Relaxed structures from a DFT study of interstitial H near the interface of pseudomorphic Ge on Si(001)

They can include metastable forms and reference structures, such as a clean host or a free molecule. Learned potentials proposed many of the starting structures, and made any amorphous part.

A periodic cell (Ge120HSi120, charge +1), relaxed in r2SCAN:
241
Lattice="12.174 0 0 0 12.174 0 0 0 33.8162" pbc="T T T"
Ge 7.914 0.603 0.728
Ge 11.567 1.82 0.727
Ge 3.045 3.038 0.727
Ge 6.696 4.254 0.73
Ge 10.349 5.471 0.729
Ge 1.829 6.689 0.728
Ge 5.481 7.907 0.728
Ge 9.134 9.123 0.73
Ge 0.61 10.342 0.727
Ge 4.263 11.56 0.727
Ge 3.653 1.213 2.189
Ge 7.305 2.429 2.191
Ge 10.958 3.646 2.19
Ge 2.437 4.864 2.189
Ge 6.089 6.082 2.19
Ge 9.742 7.298 2.191
Ge 1.219 8.517 2.189
Ge 4.871 9.734 2.189
Ge 8.523 10.951 2.189
Ge 0.001 12.169 2.189
Ge 1.827 0.605 3.643
Ge 5.478 1.822 3.644
Ge 9.131 3.04 3.644
Ge 0.61 4.257 3.644
Ge 4.262 5.475 3.644
Ge 7.914 6.692 3.644
Ge 11.567 7.909 3.644
Ge 3.044 9.127 3.643
Ge 6.696 10.344 3.643
Ge 10.348 11.562 3.643
Ge 9.74 1.214 5.101
Ge 1.218 2.432 5.101
Ge 4.87 3.649 5.101
Ge 8.523 4.867 5.101
Ge 0.001 6.084 5.101
Ge 3.653 7.302 5.101
Ge 7.305 8.519 5.101
Ge 10.957 9.736 5.101
Ge 2.435 10.954 5.101
Ge 6.087 12.171 5.101
Ge 7.913 0.608 6.557
Ge 11.565 1.825 6.557
Ge 3.043 3.043 6.557
Ge 6.696 4.26 6.557
Ge 10.348 5.477 6.557
Ge 1.826 6.695 6.557
Ge 5.478 7.912 6.557
Ge 9.13 9.13 6.557
Ge 0.609 10.347 6.557
Ge 4.261 11.564 6.557
Ge 0 0 8.014
Ge 3.652 1.217 8.014
Ge 7.305 2.434 8.014
Ge 10.957 3.652 8.015
Ge 2.435 4.869 8.015
Ge 6.087 6.087 8.014
Ge 9.739 7.304 8.014
Ge 1.217 8.521 8.014
Ge 4.869 9.739 8.014
Ge 8.522 10.956 8.014
Ge 1.825 0.611 9.47
Ge 5.478 1.828 9.47
Ge 9.13 3.045 9.471
Ge 0.608 4.262 9.471
Ge 4.26 5.48 9.471
Ge 7.913 6.697 9.471
Ge 11.564 7.915 9.47
Ge 3.042 9.132 9.47
Ge 6.695 10.349 9.47
Ge 10.347 11.567 9.47
Ge 6.087 0.003 10.928
Ge 9.738 1.219 10.929
Ge 1.217 2.437 10.929
Ge 4.869 3.654 10.928
Ge 8.521 4.871 10.928
Ge 12.172 6.089 10.928
Ge 3.651 7.307 10.928
Ge 7.303 8.524 10.928
Ge 10.955 9.742 10.928
Ge 2.434 10.959 10.928
Ge 7.912 0.612 12.385
Ge 11.564 1.83 12.385
Ge 3.042 3.047 12.384
Ge 6.694 4.265 12.385
Ge 10.346 5.482 12.385
Ge 1.823 6.701 12.383
Ge 5.477 7.917 12.383
Ge 9.129 9.135 12.384
Ge 0.607 10.353 12.383
Ge 4.26 11.57 12.383
Ge 12.172 0.004 13.842
Ge 3.651 1.221 13.842
Ge 7.303 2.439 13.842
Ge 10.955 3.656 13.843
Ge 2.432 4.875 13.84
Ge 6.084 6.092 13.842
Ge 9.737 7.309 13.841
Ge 1.216 8.527 13.841
Ge 4.87 9.745 13.84
Ge 8.52 10.961 13.843
Ge 1.824 0.615 15.296
Ge 5.477 1.831 15.297
Ge 9.127 3.05 15.297
Ge 0.607 4.268 15.296
Ge 4.255 5.486 15.294
Ge 7.909 6.704 15.296
Ge 11.563 7.921 15.294
Ge 3.042 9.14 15.292
Ge 6.693 10.353 15.298
Ge 10.346 11.571 15.297
Ge 6.084 0.005 16.761
Ge 9.735 1.223 16.758
Ge 1.216 2.442 16.758
Ge 4.862 3.659 16.753
Ge 8.517 4.878 16.756
Ge 12.173 6.096 16.756
Ge 3.653 7.317 16.753
Ge 7.302 8.528 16.761
Ge 10.954 9.745 16.759
Ge 2.434 10.964 16.758
Si 7.911 0.614 18.162
Si 11.562 1.835 18.156
Si 3.041 3.049 18.162
Si 6.684 4.275 18.152
Si 10.343 5.492 18.155
Si 1.826 6.714 18.152
Si 5.475 7.921 18.163
Si 9.129 9.137 18.162
Si 0.608 10.353 18.158
Si 4.258 11.57 18.164
Si 12.171 0.007 19.508
Si 3.652 1.222 19.52
Si 7.282 2.445 19.5
Si 10.951 3.664 19.505
Si 2.445 4.892 19.5
Si 6.082 6.095 19.518
Si 9.736 7.312 19.52
Si 1.217 8.533 19.518
Si 4.869 9.746 19.521
Si 8.518 10.961 19.52
Si 9.103 3.079 20.847
Si 0.608 4.305 20.845
Si 1.82 0.604 20.873
Si 5.475 1.83 20.885
Si 4.26 5.485 20.883
Si 7.907 6.707 20.878
Si 11.564 7.926 20.877
Si 3.043 9.134 20.882
Si 6.695 10.352 20.884
Si 10.354 11.568 20.872
Si 6.088 0.003 22.244
Si 9.672 1.228 22.185
Si 1.264 2.482 22.185
Si 4.868 3.656 22.244
Si 8.508 4.884 22.242
Si -0.001 6.104 22.242
Si 3.654 7.309 22.246
Si 7.298 8.527 22.245
Si 10.942 9.743 22.247
Si 2.447 10.963 22.247
Si 11.46 2.14 23.375
Si 7.903 0.619 23.62
Si 3.05 3.044 23.619
Si 6.69 4.267 23.609
Si 10.33 5.525 23.594
Si 1.836 6.675 23.604
Si 5.478 7.911 23.61
Si 9.121 9.135 23.608
Si 0.636 10.267 23.586
Si 4.271 11.556 23.613
H 11.871 0.915 24.295
Si 3.661 1.206 24.965
Si 7.294 2.443 24.972
Si 10.928 3.732 24.998
Si 2.444 4.864 24.977
Si 6.086 6.088 24.974
Si 9.729 7.325 24.98
Si 1.234 8.474 24.991
Si 4.875 9.732 24.976
Si 8.515 10.955 24.966
Si 0.105 11.859 25.208
Si 5.477 1.823 26.34
Si 9.117 3.036 26.337
Si 0.622 4.256 26.337
Si 4.267 5.473 26.34
Si 7.911 6.691 26.338
Si 11.565 7.896 26.342
Si 3.057 9.115 26.343
Si 6.697 10.343 26.34
Si 1.893 0.597 26.4
Si 10.3 11.518 26.399
Si 9.745 1.222 27.711
Si 1.211 2.432 27.712
Si 4.87 3.647 27.701
Si 8.521 4.865 27.703
Si 0.001 6.073 27.708
Si 3.658 7.292 27.707
Si 7.305 8.514 27.702
Si 10.957 9.695 27.738
Si 2.462 10.92 27.738
Si 6.09 12.169 27.699
Si 7.913 0.603 29.063
Si 11.567 1.818 29.075
Si 3.047 3.039 29.064
Si 6.696 4.253 29.063
Si 10.348 5.466 29.065
Si 1.829 6.687 29.064
Si 5.482 7.905 29.066
Si 9.12 9.107 29.083
Si 0.613 10.335 29.078
Si 4.284 11.554 29.083
Si 3.654 1.211 30.426
Si 7.306 2.429 30.424
Si 10.957 3.646 30.43
Si 2.436 4.862 30.426
Si 6.09 6.078 30.425
Si 9.739 7.286 30.436
Si 1.221 8.507 30.433
Si 4.881 9.724 30.436
Si 8.524 10.95 30.426
Si 0.003 12.164 30.431
Si 1.83 0.602 31.788
Si 5.48 1.82 31.785
Si 9.131 3.035 31.788
Si 0.611 4.254 31.787
Si 4.263 5.471 31.785
Si 7.912 6.683 31.792
Si 11.567 7.903 31.79
Si 3.048 9.122 31.79
Si 6.703 10.34 31.792
Si 10.349 11.557 31.788
Si 9.741 1.21 33.142
Si 1.219 2.428 33.142
Si 4.872 3.646 33.141
Si 8.523 4.859 33.146
Si 0.002 6.078 33.144
Si 3.655 7.296 33.143
Si 7.31 8.513 33.145
Si 10.958 9.731 33.142
Si 2.437 10.949 33.142
Si 6.088 12.168 33.142

A periodic cell (Ge120HSi120, charge +1), relaxed in r2SCAN:
241
Lattice="12.174 0 0 0 12.174 0 0 0 33.8162" pbc="T T T"
Ge 7.916 0.609 0.711
Ge 11.569 1.827 0.709
Ge 3.049 3.045 0.706
Ge 6.697 4.266 0.71
Ge 10.348 5.478 0.709
Ge 1.825 6.697 0.709
Ge 5.478 7.917 0.71
Ge 9.13 9.132 0.714
Ge 0.609 10.348 0.709
Ge 4.262 11.568 0.709
Ge 0 0.001 2.176
Ge 3.654 1.221 2.177
Ge 7.307 2.437 2.175
Ge 10.959 3.653 2.175
Ge 2.437 4.872 2.173
Ge 6.086 6.09 2.176
Ge 9.738 7.303 2.176
Ge 1.215 8.522 2.177
Ge 4.868 9.742 2.177
Ge 8.521 10.957 2.179
Ge 1.827 0.61 3.627
Ge 5.482 1.829 3.628
Ge 9.133 3.045 3.627
Ge 0.613 4.262 3.626
Ge 4.261 5.48 3.627
Ge 7.912 6.696 3.628
Ge 11.562 7.912 3.628
Ge 3.04 9.131 3.628
Ge 6.692 10.349 3.63
Ge 10.348 11.566 3.629
Ge 6.086 0.001 5.097
Ge 9.741 1.219 5.096
Ge 1.219 2.437 5.096
Ge 4.872 3.654 5.095
Ge 8.522 4.87 5.095
Ge 0 6.087 5.094
Ge 3.648 7.304 5.095
Ge 7.3 8.521 5.096
Ge 10.952 9.738 5.097
Ge 2.432 10.957 5.096
Ge 7.914 0.609 6.548
Ge 11.568 1.827 6.548
Ge 3.047 3.044 6.548
Ge 6.698 4.262 6.549
Ge 10.348 5.478 6.547
Ge 1.823 6.695 6.549
Ge 5.473 7.911 6.548
Ge 9.125 9.129 6.549
Ge 0.605 10.347 6.548
Ge 4.259 11.565 6.548
Ge 12.172 0 8.019
Ge 3.652 1.218 8.02
Ge 7.306 2.436 8.019
Ge 10.958 3.653 8.019
Ge 2.435 4.869 8.018
Ge 6.084 6.086 8.019
Ge 9.734 7.303 8.018
Ge 1.211 8.52 8.019
Ge 4.864 9.737 8.018
Ge 8.518 10.956 8.02
Ge 1.825 0.608 9.471
Ge 5.48 1.826 9.471
Ge 9.132 3.043 9.471
Ge 0.61 4.26 9.472
Ge 4.259 5.477 9.472
Ge 7.91 6.693 9.472
Ge 11.559 7.911 9.472
Ge 3.038 9.128 9.471
Ge 6.69 10.345 9.47
Ge 10.345 11.563 9.47
Ge 9.739 1.216 10.943
Ge 1.217 2.434 10.943
Ge 4.869 3.651 10.942
Ge 8.52 4.868 10.942
Ge 12.17 6.086 10.941
Ge 3.646 7.302 10.943
Ge 7.298 8.519 10.941
Ge 10.949 9.737 10.943
Ge 2.429 10.954 10.942
Ge 6.084 12.172 10.941
Ge 7.91 0.605 12.393
Ge 11.564 1.824 12.395
Ge 3.043 3.042 12.395
Ge 6.694 4.259 12.395
Ge 10.346 5.475 12.395
Ge 1.82 6.694 12.395
Ge 5.473 7.91 12.395
Ge 9.123 9.127 12.395
Ge 0.603 10.345 12.394
Ge 4.257 11.564 12.392
Ge 3.649 1.215 13.862
Ge 7.3 2.431 13.859
Ge 10.955 3.65 13.864
Ge 2.43 4.868 13.861
Ge 6.083 6.084 13.862
Ge 9.734 7.3 13.86
Ge 1.21 8.52 13.863
Ge 4.863 9.737 13.86
Ge 8.516 10.954 13.864
Ge 12.169 12.171 13.863
Ge 1.822 0.607 15.315
Ge 5.475 1.822 15.314
Ge 9.124 3.038 15.311
Ge 0.606 4.257 15.316
Ge 4.255 5.475 15.312
Ge 7.91 6.691 15.312
Ge 11.559 7.909 15.314
Ge 3.039 9.13 15.312
Ge 6.689 10.344 15.315
Ge 10.343 11.561 15.316
Ge 9.733 1.215 16.78
Ge 1.213 2.431 16.784
Ge 4.861 3.649 16.777
Ge 8.514 4.862 16.776
Ge 12.169 6.084 16.779
Ge 3.648 7.304 16.776
Ge 7.301 8.517 16.778
Ge 10.95 9.733 16.782
Ge 2.428 10.954 16.781
Ge 6.08 12.17 16.783
Si 7.907 0.606 18.183
Si 11.557 1.824 18.182
Si 3.039 3.04 18.185
Si 6.684 4.259 18.176
Si 10.339 5.471 18.174
Si 1.823 6.698 18.175
Si 5.477 7.908 18.177
Si 9.123 9.128 18.183
Si 0.603 10.344 18.182
Si 4.253 11.564 18.184
Si 3.638 1.212 19.545
Si 7.289 2.435 19.53
Si 10.955 3.653 19.535
Si 2.431 4.875 19.529
Si 6.081 6.083 19.538
Si 9.731 7.294 19.528
Si 1.216 8.519 19.535
Si 4.868 9.732 19.529
Si 8.516 10.955 19.542
Si 12.168 12.172 19.535
Si 1.811 0.599 20.908
Si 5.469 1.819 20.901
Si 9.116 3.047 20.882
Si 0.614 4.26 20.889
Si 4.256 5.47 20.898
Si 7.908 6.694 20.896
Si 11.557 7.9 20.882
Si 3.048 9.125 20.889
Si 6.686 10.346 20.898
Si 10.344 11.563 20.901
Si 9.704 1.224 22.243
Si 12.171 6.083 22.25
Si 10.934 9.712 22.243
Si 1.197 2.432 22.259
Si 4.856 3.643 22.262
Si 8.515 4.868 22.254
Si 3.648 7.299 22.253
Si 7.293 8.519 22.256
Si 2.418 10.936 22.256
Si 6.067 12.165 22.266
Si 7.898 0.606 23.617
Si 11.509 1.88 23.585
Si 3.029 3.025 23.626
Si 6.689 4.258 23.614
Si 10.341 5.491 23.612
Si 1.825 6.683 23.614
Si 5.47 7.909 23.615
Si 9.115 9.136 23.615
Si 0.596 10.273 23.584
Si 4.235 11.562 23.626
H 1.524 0.504 23.879
Si 0.225 0.077 24.798
Si 3.655 1.215 24.998
Si 7.314 2.44 24.976
Si 10.942 3.675 24.979
Si 2.438 4.86 24.973
Si 6.085 6.086 24.974
Si 9.735 7.314 24.972
Si 1.215 8.496 24.982
Si 4.877 9.741 24.974
Si 8.557 10.974 24.977
Si 5.494 1.831 26.333
Si 9.134 3.047 26.339
Si 0.61 4.259 26.334
Si 4.26 5.477 26.334
Si 7.913 6.697 26.332
Si 11.56 7.912 26.34
Si 3.045 9.133 26.333
Si 6.715 10.356 26.325
Si 10.438 11.596 26.271
Si 1.867 0.624 26.404
Si 6.101 0.003 27.689
Si 9.761 1.202 27.665
Si 1.215 2.447 27.721
Si 4.876 3.653 27.693
Si 8.521 4.872 27.696
Si 12.172 6.084 27.695
Si 3.653 7.306 27.692
Si 7.309 8.528 27.688
Si 10.96 9.766 27.667
Si 2.442 10.946 27.718
Si 7.933 0.608 29.04
Si 5.482 7.916 29.049
Si 9.14 9.14 29.039
Si 11.557 1.83 29.058
Si 3.053 3.053 29.06
Si 6.697 4.266 29.055
Si 10.348 5.479 29.055
Si 1.825 6.698 29.051
Si 0.604 10.342 29.055
Si 4.277 11.565 29.057
Si 0.002 0.001 30.409
Si 3.658 1.219 30.41
Si 7.313 2.433 30.403
Si 10.953 3.654 30.416
Si 2.439 4.877 30.415
Si 6.09 6.092 30.413
Si 9.74 7.313 30.404
Si 1.216 8.521 30.414
Si 4.878 9.739 30.415
Si 8.529 10.96 30.407
Si 1.829 0.61 31.768
Si 5.488 1.828 31.767
Si 9.129 3.046 31.774
Si 0.611 4.262 31.77
Si 4.264 5.485 31.773
Si 7.917 6.702 31.769
Si 11.563 7.912 31.772
Si 3.045 9.132 31.77
Si 6.703 10.349 31.771
Si 10.352 11.566 31.771
Si 6.09 0.002 33.125
Si 9.741 1.218 33.126
Si 1.22 2.436 33.124
Si 4.874 3.655 33.123
Si 8.521 4.874 33.124
Si -0.001 6.087 33.125
Si 3.653 7.309 33.128
Si 7.308 8.524 33.127
Si 10.957 9.739 33.127
Si 2.436 10.959 33.125

A periodic cell (Ge120HSi120, net moment 1 μB), relaxed in r2SCAN:
241
Lattice="12.174 0 0 0 12.174 0 0 0 33.8162" pbc="T T T"
Ge 7.912 0.613 0.718
Ge 11.563 1.833 0.713
Ge 3.041 3.051 0.714
Ge 6.69 4.268 0.717
Ge 10.346 5.486 0.712
Ge 1.823 6.704 0.713
Ge 5.475 7.924 0.718
Ge 9.123 9.135 0.714
Ge 0.607 10.353 0.715
Ge 4.258 11.571 0.715
Ge 12.171 0.006 2.178
Ge 3.65 1.224 2.179
Ge 7.3 2.44 2.179
Ge 10.954 3.658 2.177
Ge 2.432 4.877 2.178
Ge 6.082 6.094 2.181
Ge 9.733 7.308 2.179
Ge 1.214 8.528 2.18
Ge 4.867 9.748 2.183
Ge 8.52 10.96 2.181
Ge 1.824 0.614 3.633
Ge 5.475 1.831 3.635
Ge 9.128 3.049 3.633
Ge 0.606 4.266 3.633
Ge 4.257 5.484 3.635
Ge 7.909 6.699 3.636
Ge 11.561 7.918 3.633
Ge 3.041 9.135 3.636
Ge 6.694 10.354 3.637
Ge 10.347 11.569 3.634
Ge 6.085 0.005 5.098
Ge 9.737 1.222 5.095
Ge 1.215 2.439 5.096
Ge 4.866 3.657 5.096
Ge 8.519 4.872 5.097
Ge 12.17 6.091 5.095
Ge 3.649 7.309 5.098
Ge 7.301 8.526 5.097
Ge 10.954 9.743 5.097
Ge 2.432 10.962 5.096
Ge 7.912 0.612 6.554
Ge 11.563 1.829 6.552
Ge 3.041 3.046 6.553
Ge 6.693 4.263 6.553
Ge 10.346 5.481 6.553
Ge 1.823 6.698 6.553
Ge 5.476 7.915 6.554
Ge 9.128 9.133 6.553
Ge 0.607 10.351 6.553
Ge 4.259 11.568 6.553
Ge 12.172 0.003 8.015
Ge 3.651 1.219 8.015
Ge 7.303 2.437 8.017
Ge 10.955 3.655 8.015
Ge 2.433 4.872 8.016
Ge 6.086 6.089 8.016
Ge 9.737 7.307 8.016
Ge 1.216 8.524 8.015
Ge 4.868 9.742 8.016
Ge 8.52 10.959 8.015
Ge 1.825 0.609 9.472
Ge 5.477 1.826 9.472
Ge 9.13 3.045 9.472
Ge 0.607 4.261 9.472
Ge 4.26 5.478 9.472
Ge 7.912 6.696 9.473
Ge 11.564 7.914 9.472
Ge 3.042 9.13 9.473
Ge 6.695 10.348 9.472
Ge 10.347 11.566 9.472
Ge 6.086 0 10.935
Ge 9.738 1.218 10.935
Ge 1.217 2.435 10.935
Ge 4.868 3.652 10.934
Ge 8.522 4.87 10.935
Ge -0.001 6.088 10.934
Ge 3.653 7.304 10.935
Ge 7.304 8.522 10.935
Ge 10.957 9.74 10.935
Ge 2.434 10.957 10.935
Ge 7.913 0.607 12.391
Ge 11.566 1.824 12.391
Ge 3.043 3.041 12.392
Ge 6.695 4.258 12.391
Ge 10.348 5.477 12.392
Ge 1.827 6.694 12.39
Ge 5.479 7.912 12.392
Ge 9.131 9.129 12.391
Ge 0.609 10.346 12.392
Ge 4.26 11.563 12.392
Ge 3.652 1.215 13.853
Ge 7.304 2.433 13.854
Ge 10.957 3.65 13.852
Ge 2.434 4.868 13.852
Ge 6.088 6.084 13.852
Ge 9.74 7.303 13.853
Ge 1.22 8.519 13.852
Ge 4.869 9.737 13.854
Ge 8.524 10.955 13.852
Ge 0 12.172 13.854
Ge 1.827 0.605 15.309
Ge 5.478 1.822 15.309
Ge 9.132 3.038 15.307
Ge 0.61 4.256 15.309
Ge 4.261 5.476 15.307
Ge 7.914 6.691 15.308
Ge 11.568 7.909 15.307
Ge 3.044 9.126 15.31
Ge 6.698 10.346 15.306
Ge 10.349 11.561 15.309
Ge 9.74 1.213 16.772
Ge 1.218 2.43 16.774
Ge 4.867 3.65 16.77
Ge 8.524 4.864 16.772
Ge 0.001 6.082 16.772
Ge 3.653 7.299 16.774
Ge 7.306 8.518 16.768
Ge 10.961 9.734 16.771
Ge 2.435 10.952 16.774
Ge 6.088 12.169 16.772
Si 7.915 0.603 18.173
Si 11.566 1.819 18.176
Si 3.044 3.038 18.177
Si 6.694 4.258 18.17
Si 10.351 5.469 18.175
Si 1.826 6.688 18.177
Si 5.482 7.911 18.173
Si 9.134 9.122 18.17
Si 0.61 10.342 18.177
Si 4.262 11.56 18.176
Si 3.654 1.212 19.532
Si 7.301 2.432 19.524
Si 10.96 3.644 19.535
Si 2.434 4.862 19.535
Si 6.092 6.086 19.526
Si 9.74 7.295 19.527
Si 1.219 8.514 19.532
Si 4.869 9.733 19.532
Si 8.527 10.947 19.523
Si 0 12.167 19.532
Si 1.827 0.604 20.892
Si 5.48 1.825 20.89
Si 9.124 3.041 20.884
Si 0.613 4.245 20.902
Si 4.267 5.479 20.884
Si 7.917 6.69 20.893
Si 11.565 7.899 20.888
Si 3.044 9.124 20.896
Si 6.702 10.341 20.884
Si 10.346 11.56 20.889
Si 9.733 1.218 22.241
Si 4.871 3.657 22.243
Si 10.95 9.725 22.242
Si 6.094 12.167 22.241
Si 1.222 2.417 22.268
Si 8.528 4.864 22.255
Si 0.003 6.076 22.256
Si 3.652 7.295 22.255
Si 7.303 8.516 22.25
Si 2.433 10.951 22.254
Si 7.913 0.605 23.607
Si 11.556 1.803 23.611
Si 3.063 3.029 23.614
Si 6.698 4.256 23.608
Si 10.355 5.465 23.62
Si 1.831 6.675 23.619
Si 5.479 7.902 23.613
Si 9.129 9.124 23.611
Si 0.603 10.315 23.602
Si 4.279 11.542 23.6
Si 3.727 1.207 24.946
Si 12.119 12.121 24.944
Si 7.32 2.436 24.97
Si 10.974 3.636 24.98
Si 2.44 4.848 24.982
Si 6.09 6.079 24.973
Si 9.741 7.298 24.973
Si 1.219 8.505 24.973
Si 4.864 9.725 24.973
Si 8.508 10.95 24.97
H 1.324 2.079 25.221
Si 1.758 0.817 26.178
Si 5.507 1.827 26.338
Si 9.139 3.05 26.331
Si 4.259 5.487 26.333
Si 7.913 6.696 26.333
Si 11.56 7.923 26.334
Si 3.028 9.159 26.335
Si 6.684 10.347 26.331
Si 10.324 11.551 26.339
Si 0.614 4.261 26.353
Si 2.407 11.03 27.636
Si 6.09 0 27.7
Si 9.74 1.221 27.692
Si 4.867 3.656 27.692
Si 8.522 4.871 27.695
Si 12.169 6.1 27.689
Si 3.645 7.321 27.687
Si 7.302 8.524 27.691
Si 10.951 9.742 27.7
Si 1.207 2.472 27.762
Si 1.822 6.708 29.049
Si 5.472 7.923 29.049
Si 0.62 10.371 29.03
Si 4.235 11.579 29.027
Si 7.916 0.61 29.056
Si 11.552 1.828 29.078
Si 3.053 3.057 29.08
Si 6.692 4.265 29.051
Si 10.347 5.485 29.053
Si 9.126 9.131 29.056
Si 3.656 1.219 30.418
Si 7.302 2.439 30.413
Si 10.947 3.662 30.421
Si 2.436 4.889 30.42
Si 6.082 6.095 30.41
Si 9.735 7.307 30.416
Si 1.217 8.54 30.401
Si 4.857 9.756 30.398
Si 8.521 10.959 30.416
Si 12.169 12.171 30.418
Si 1.823 0.616 31.772
Si 5.479 1.83 31.777
Si 9.122 3.053 31.778
Si 0.607 4.27 31.773
Si 4.26 5.495 31.778
Si 7.907 6.702 31.774
Si 11.566 7.924 31.766
Si 3.04 9.143 31.767
Si 6.686 10.358 31.766
Si 10.345 11.566 31.779
Si 6.087 0.005 33.132
Si 9.736 1.223 33.129
Si 1.215 2.442 33.128
Si 4.867 3.66 33.127
Si 8.514 4.878 33.133
Si 12.172 6.097 33.126
Si 3.651 7.319 33.131
Si 7.296 8.531 33.125
Si 10.953 9.741 33.132
Si 2.432 10.964 33.128
